First-principles data

Crystal  Symmetry  Theory  Result
RbHgRhF6  P312  DFT-r2SCAN  electric field gradient (EFG) V<sub>zz</sub> at fluorine nuclei 12.4 ×10²¹ V/m²; EFG asymmetry parameter η at the F site 0.78
orthorhombic CaYCuTeS<sub>2</sub>  Cmcm, #63  DFT-r2SCAN  electric field gradient (EFG) V<sub>zz</sub> at copper nuclei 2.75 ×10²¹ V/m²; EFG asymmetry parameter η at the Cu site 0.32; magnitude of the Cu quadrupole coupling constant 14.6 MHz; highest ν<sub>NQR</sub>(Cu) 7.44 MHz; electric field gradient (EFG) V<sub>zz</sub> at tellurium nuclei 9.77 ×10²¹ V/m²; EFG asymmetry parameter η at the Te site 0.70
orthorhombic Ti<sub>2</sub>Cu<sub>2</sub>Ga<sub>3</sub>  Cmcm, #63  DFT-r2SCAN  electric field gradient (EFG) V<sub>zz</sub> at copper nuclei 2.74 ×10²¹ V/m²; EFG asymmetry parameter η at the Cu site 0.19; magnitude of the Cu quadrupole coupling constant 14.6 MHz; highest ν<sub>NQR</sub>(Cu) 7.34 MHz
orthorhombic BaPbOS  Pca2<sub>1</sub>, #29  r2SCAN+rVV10  electric field gradient (EFG) V<sub>zz</sub> at barium nuclei 9.71 ×10²¹ V/m²; EFG asymmetry parameter η at the Ba site 0.69; magnitude of the Ba quadrupole coupling constant 55.4 MHz; highest ν<sub>NQR</sub>(Ba) 29.8 MHz; electric field gradient (EFG) V<sub>zz</sub> at lead nuclei -49.8 ×10²¹ V/m²; EFG asymmetry parameter η at the Pb site 0.27
orthorhombic Y<sub>3</sub>Au<sub>2</sub>Zn<sub>2</sub>Si<sub>4</sub>  Immm, #71  DFT-r2SCAN  electric field gradient (EFG) V<sub>zz</sub> at zinc nuclei -1.87 ×10²¹ V/m²; EFG asymmetry parameter η at the Zn site 0.92; magnitude of the Zn quadrupole coupling constant 5.51 MHz; highest ν<sub>NQR</sub>(Zn) 1.47 MHz
trigonal AlSiSe<sub>3</sub>  P-31m, #162  r2SCAN+rVV10  electric field gradient (EFG) V<sub>zz</sub> at aluminum nuclei -0.22 ×10²¹ V/m²; EFG asymmetry parameter η at the Al site 0.00; magnitude of the Al quadrupole coupling constant 0.785 MHz; highest ν<sub>NQR</sub>(Al) 0.236 MHz; electric field gradient (EFG) V<sub>zz</sub> at silicon nuclei -4.01 ×10²¹ V/m²; EFG asymmetry parameter η at the Si site 0.00
orthorhombic MnVSbO<sub>6</sub>  Pbcn, #60  r2SCAN+U  electric field gradient (EFG) V<sub>zz</sub> at manganese nuclei -1.31 ×10²¹ V/m²; EFG asymmetry parameter η at the Mn site 0.13; magnitude of the Mn quadrupole coupling constant 10.4 MHz; highest ν<sub>NQR</sub>(Mn) 3.12 MHz; electric field gradient (EFG) V<sub>zz</sub> at vanadium nuclei 4.49 ×10²¹ V/m²; EFG asymmetry parameter η at the V site 0.13
orthorhombic ordered K<sub>1.5</sub>Na<sub>1.5</sub>NO<sub>4</sub>  Pbcn, #60  DFT-r2SCAN  electric field gradient (EFG) V<sub>zz</sub> at nitrogen nuclei -0.132 ×10²¹ V/m²; EFG asymmetry parameter η at the N site 0.71; magnitude of the N quadrupole coupling constant 0.065 MHz; highest ν<sub>NQR</sub>(N) 0.061 MHz
Cu2InGaTe4  I-42m  r2SCAN+rVV10  electric field gradient (EFG) V<sub>zz</sub> at tellurium nuclei -26.9 ×10²¹ V/m²; EFG asymmetry parameter η at the Te site 0.63
Ag8BiSe6  R-3  DFT-r2SCAN  electric field gradient (EFG) V<sub>zz</sub> at bismuth nuclei 10.7 ×10²¹ V/m²; EFG asymmetry parameter η at the Bi site 0.00; magnitude of the Bi quadrupole coupling constant 109 MHz; highest ν<sub>NQR</sub>(Bi) 18.2 MHz; electric field gradient (EFG) V<sub>zz</sub> at selenium nuclei -8.85 ×10²¹ V/m²; EFG asymmetry parameter η at the Se site 0.42
Sc4Ta2In3C3  C2/c  DFT-r2SCAN  electric field gradient (EFG) V<sub>zz</sub> at tantalum nuclei 15.4 ×10²¹ V/m²; EFG asymmetry parameter η at the Ta site 0.34; magnitude of the Ta quadrupole coupling constant 1180 MHz; highest ν<sub>NQR</sub>(Ta) 250 MHz
orthorhombic YWO<sub>4</sub>  Cmmm, #65  r2SCAN+U  electric field gradient (EFG) V<sub>zz</sub> at yttrium nuclei 1.75 ×10²¹ V/m²; EFG asymmetry parameter η at the Y site 0.21; electric field gradient (EFG) V<sub>zz</sub> at tungsten nuclei 27.5 ×10²¹ V/m²; EFG asymmetry parameter η at the W site 0.49
trigonal La<sub>2</sub>GeI<sub>2</sub>  P-3m1, #164  r2SCAN+rVV10  electric field gradient (EFG) V<sub>zz</sub> at lanthanum nuclei -0.008 ×10²¹ V/m²; EFG asymmetry parameter η at the La site 0.00; magnitude of the La quadrupole coupling constant 0.041 MHz; highest ν<sub>NQR</sub>(La) 0.009 MHz; electric field gradient (EFG) V<sub>zz</sub> at germanium nuclei 0.31 ×10²¹ V/m²; EFG asymmetry parameter η at the Ge site 0.00
monoclinic C<sub>6</sub>H<sub>5</sub>BrN<sub>2</sub>O  P2<sub>1</sub>/c, #14  r2SCAN+rVV10  electric field gradient (EFG) V<sub>zz</sub> at oxygen nuclei -14.4 ×10²¹ V/m²; EFG asymmetry parameter η at the O site 0.47; magnitude of the O quadrupole coupling constant 8.94 MHz; highest ν<sub>NQR</sub>(O) 2.58 MHz; electric field gradient (EFG) V<sub>zz</sub> at bromine nuclei 71.2 ×10²¹ V/m²; EFG asymmetry parameter η at the Br site 0.09
monoclinic La<sub>2</sub>AgAu  Pm, #6  DFT-r2SCAN  electric field gradient (EFG) V<sub>zz</sub> at silver nuclei 7.03 ×10²¹ V/m²; EFG asymmetry parameter η at the Ag site 0.08
tetragonal Mg<sub>3</sub>Pd<sub>4</sub>Si  I4/mmm, #139  DFT-r2SCAN  electric field gradient (EFG) V<sub>zz</sub> at palladium nuclei -1.39 ×10²¹ V/m²; EFG asymmetry parameter η at the Pd site 0.64; magnitude of the Pd quadrupole coupling constant 22.1 MHz; highest ν<sub>NQR</sub>(Pd) 6.22 MHz; electric field gradient (EFG) V<sub>zz</sub> at silicon nuclei 0.51 ×10²¹ V/m²; EFG asymmetry parameter η at the Si site 0.00